Calculations on H adatom on Ru(0001) already carrying 23.6 B atoms/nm² (1.02 nm² cell) with rev-vdW-DF2 (remark: the layer has a lower arrangement that the search missed; the search may have missed a lower arrangement of the layer) yield a shortest bond from adsorbate H to surface B of 1.35 Å.